Relaxed structures from a DFT study of these cases:
- a Si dangling bond (backed by three O) with Al in place of the Si near the interface of SiO2 on the polar faces of 4H-SiC
- a Si dangling bond (backed by three O) near the interface of SiO2 on the polar faces of 4H-SiC

They can include metastable forms and reference structures, such as a clean host or a free molecule. Learned potentials proposed many of the starting structures, and made any amorphous part.

A periodic cell (AlC91H7O63Si119, charge -1, net moment 1 μB), relaxed in HSE06:
281
Lattice="11.0972 0 0 -0.4268 11.089 0 -0.8096 0.6209 25.9901" pbc="T T T"
C 4.07 4.633 0.51
C 3.175 7.627 0.64
C 7.972 1.054 0.748
C 4.946 1.631 0.652
C 0.98 5.298 0.738
C 6.166 6.864 0.715
C 8.281 9.035 0.714
C 10.86 0.113 0.779
C 1.9 2.383 0.769
C 10.02 3.056 0.798
C 7.037 3.893 0.794
C 9.191 6.068 0.814
C 0.189 8.291 0.818
C 5.313 9.817 0.792
C 2.325 10.564 0.774
Si 3.64 2.897 1.242
Si 2.766 5.851 1.186
Si 5.739 5.131 1.313
Si 4.884 8.085 1.349
Si 7.042 10.329 1.291
Si 1.464 0.668 1.398
Si 6.599 2.179 1.368
Si 0.615 3.572 1.402
Si 8.743 4.32 1.4
Si -0.22 6.585 1.45
Si 7.861 7.324 1.361
Si 1.901 8.82 1.356
Si 9.987 9.502 1.393
Si 4.043 11.045 1.373
Si 9.649 1.367 1.515
C 2.756 5.838 3.132
C 6.594 2.148 3.247
C 3.623 2.895 3.171
C 5.73 5.111 3.208
C 7.879 7.316 3.242
C 4.879 8.073 3.227
C 1.909 8.8 3.241
C 7.038 10.307 3.203
C 4.04 11.036 3.249
C 1.474 0.663 3.273
C 9.602 1.388 3.346
C 0.622 3.607 3.273
C 8.739 4.353 3.271
C -0.221 6.571 3.298
C 10.002 9.522 3.272
Si 5.311 3.383 3.845
Si 2.34 4.122 3.827
Si 4.449 6.34 3.823
Si 6.592 8.569 3.837
Si 6.176 0.423 3.867
Si 3.187 1.174 3.863
Si 0.213 1.891 3.917
Si 8.297 2.626 3.898
Si 10.45 4.84 3.896
Si 7.439 5.589 3.86
Si 1.5 7.064 3.856
Si 9.584 7.801 3.892
Si 3.609 9.306 3.871
Si 0.624 10.022 3.887
Si 8.724 10.751 3.904
C 5.308 3.369 5.748
C 2.342 4.113 5.738
C 4.45 6.332 5.731
C 6.588 8.554 5.739
C 6.167 0.406 5.759
C 3.182 1.16 5.766
C 0.199 1.885 5.797
C 8.294 2.623 5.777
C 10.44 4.839 5.775
C 7.439 5.586 5.751
C 1.491 7.063 5.751
C 9.582 7.797 5.775
C 3.604 9.293 5.764
C 0.619 10.018 5.781
C 8.722 10.743 5.785
Si 1.48 0.658 6.403
Si 9.576 1.386 6.385
Si 6.582 2.128 6.378
Si 3.61 2.881 6.387
Si 0.639 3.618 6.378
Si 8.724 4.352 6.373
Si 5.726 5.101 6.358
Si 2.759 5.834 6.381
Si -0.218 6.569 6.37
Si 7.861 7.318 6.362
Si 4.881 8.057 6.369
Si 1.905 8.789 6.39
Si 10.008 9.522 6.399
Si 7.011 10.268 6.395
Si 4.033 11.015 6.391
C 5.722 5.109 8.244
C -0.216 6.579 8.248
C 7.857 7.329 8.24
C 1.475 0.665 8.296
C 9.573 1.387 8.26
C 6.576 2.122 8.263
C 3.609 2.881 8.29
C 0.64 3.623 8.258
C 8.727 4.353 8.255
C 2.755 5.837 8.281
C 4.882 8.061 8.267
C 1.903 8.793 8.284
C 10.007 9.532 8.286
C 7.01 10.275 8.289
C 4.03 11.018 8.291
Si 10.036 3.102 8.848
Si 6.986 3.854 8.832
Si 9.158 6.112 8.823
Si 7.869 0.914 8.912
Si 4.878 1.647 8.94
Si 1.904 2.397 8.922
Si 4.029 4.605 8.915
Si 1.047 5.341 8.905
Si 6.158 6.829 8.885
Si 3.185 7.562 8.913
Si 0.194 8.298 8.9
Si 8.291 9.042 8.902
Si 5.304 9.782 8.919
Si 2.328 10.52 8.915
Si -0.669 11.263 8.906
C 10.046 3.094 10.71
C 6.976 3.848 10.684
C 9.154 6.12 10.673
C 7.871 0.923 10.824
C 1.899 2.408 10.828
C 4.03 4.607 10.821
C 1.042 5.34 10.815
C 6.159 6.83 10.783
C 3.186 7.567 10.82
C 0.187 8.294 10.791
C 8.288 9.045 10.797
C 5.302 9.785 10.825
C 2.321 10.524 10.808
C -0.675 11.272 10.799
C 4.872 1.649 10.869
Si 8.725 4.354 11.089
Si 1.463 0.675 11.406
Si 9.58 1.425 11.448
Si 6.597 2.165 11.445
Si 5.763 5.092 11.383
Si 2.754 5.84 11.444
Si -0.266 6.559 11.392
Si 7.874 7.298 11.384
Si 1.89 8.797 11.415
Si 10.006 9.541 11.391
Si 7.013 10.279 11.435
Si 3.591 2.899 11.493
Si 0.596 3.619 11.456
Si 4.894 8.06 11.458
Si 4.016 10.998 11.481
C 8.728 4.336 12.814
C 1.463 0.673 13.267
C 5.804 5.08 13.263
C 2.766 5.852 13.344
C -0.297 6.528 13.294
C 7.889 7.265 13.283
C 1.867 8.792 13.292
C 10.006 9.554 13.262
C 7.011 10.278 13.326
C 9.57 1.451 13.425
C 6.608 2.178 13.379
C 3.565 2.915 13.448
C 0.555 3.624 13.417
C 4.908 8.056 13.398
C 4.011 10.979 13.414
Si 10.183 4.789 13.84
Si 7.624 5.432 13.789
Si 9.585 7.809 13.839
Si 8.343 2.878 13.868
Si 5.324 3.412 13.946
Si 4.532 6.298 13.898
Si 1.41 7.064 13.886
Si 0.607 10.041 13.88
Si 8.72 10.774 13.921
Si 6.166 0.431 13.963
Si 3.146 1.146 13.961
Si 0.21 1.87 13.987
Si 2.242 4.192 14.043
Si 6.653 8.524 13.956
Si 3.544 9.21 14.03
C 8.71 4.401 15.128
H 1.258 7.125 15.335
O 4.72 6.173 15.523
O 9.531 7.941 15.472
O 0.655 10.208 15.527
O 6.105 0.453 15.586
O 2.924 1.032 15.594
O 5.431 3.623 15.572
O 6.988 8.568 15.589
O 3.309 8.931 15.648
O 8.732 10.519 15.556
O 0.39 1.645 15.655
O 2.026 4.466 15.671
Si 8.485 9.006 16.115
Si 1.503 0.54 16.217
H 8.687 4.456 16.212
Si 5.176 4.943 16.486
H 10.362 2.031 17.011
Si 2.419 5.125 17.11
O 2.399 6.744 17.103
Si 3.056 8.23 17.102
Si 6.217 0.744 17.151
O 7.454 1.778 17.372
O 3.913 4.631 17.447
O 6.377 5.312 17.449
O 4.883 1.459 17.724
O 8.772 8.975 17.683
O 4.516 8.168 17.779
O 1.185 11.483 17.821
O 10.055 2.127 17.924
O 6.046 10.403 17.875
O 2.069 9.096 18.053
O 1.528 4.548 18.337
Si 8.559 2.272 18.429
Si 5.563 9.043 18.623
O 8.3 3.9 18.758
O 9.076 6.562 18.788
Si 8.399 8.043 18.942
Si 1.471 10.311 18.936
Al 6.503 4.642 19.021
O 6.79 8.065 18.986
Si 4.564 2.179 19.15
O 3 2.552 19.283
O 5.465 3.429 19.475
Si 1.927 3.68 19.661
Si 8.761 5.262 19.706
O 0.06 10.024 19.662
O 8.291 1.431 19.775
O 4.85 9.483 19.991
O 4.984 1.079 20.246
O 0.599 2.945 20.241
O 2.51 10.621 20.162
O 7.3 5.495 20.306
O 8.984 8.699 20.281
O 9.967 4.852 20.644
Si 4.065 10.706 20.669
Si -0.994 9.71 20.846
O 2.472 4.649 20.871
Si 8.715 1.175 21.312
Si -0.421 3.561 21.338
O 9.322 11.02 21.383
O 9.546 2.503 21.747
O 1.076 6.67 21.768
O -0.223 8.978 22.06
O 7.361 0.942 22.184
Si 1.713 5.236 22.185
O 4.548 10.649 22.213
O 0.497 4.18 22.53
Si 0.22 7.608 22.773
Si 5.636 11.525 23.058
O 9.992 6.768 23.216
O 2.588 5.512 23.507
O 5.22 1.565 23.811
O 1.169 7.911 24.046
O 8.857 4.454 24.117
O 4.141 3.698 24.235
O 9.747 2.022 24.333
O 5.104 5.997 24.33
O 3.946 8.186 24.289
O 6.681 8.26 24.3
O 2.381 10.115 24.344
O 6.192 10.667 24.29
O 0.009 11.259 24.349
O 2.639 1.581 24.375
O 8.726 10.372 24.354
Si 9.603 5.87 24.501
Si 3.713 5.173 24.63
Si 4.093 2.201 24.761
Si 5.33 7.519 24.845
Si 2.452 8.565 24.789
Si 7.326 9.68 24.856
Si 1.509 11.325 24.927
Si 9.642 11.626 24.916
Si 8.799 3.121 25.075
O -0.085 5.676 25.313
O 7.441 2.157 25.357
O 8.56 6.76 25.368
H 1.007 3.012 25.665
H 6.26 4.5 25.691
H -0.643 8.867 25.714
H 4.473 10.45 25.69
